{"formula": "amorphous InGaZnO4 of low density (5.53 g/cm³)", "case": "Zn atom (with a share of the trapped electrons; neighbours O at 1.88, 2.14 and 2.14 Å; nearest metal In at 2.60 Å; 3.89 Å from the defect) at an O vacancy holding one H (charge -1; as H on metal; the missing O was bonded to 1 In and 2 Ga; nearest metals Ga at 1.6 Å, In at 2.3 Å, Ga at 2.6 Å, Zn at 3.5 Å and Ga at 3.5 Å)", "xc": "r²SCAN", "remark": "not checked against measurements; a learned potential made the glass; metals trap two of the electrons, and in HSE06 such forms are almost never as stable as charge +1; includes a lasting rearrangement of the glass; without the cell's charged background, about 0.2 eV higher per unit of positive charge; with the core hole its sign may differ", "Zn 1s binding energy shift in the initial-state approximation, relative to the Zn mean in the pristine film [eV]": 0.64, "change in the atom's initial-state Zn 1s binding energy on introducing the defect [eV]": 0.57}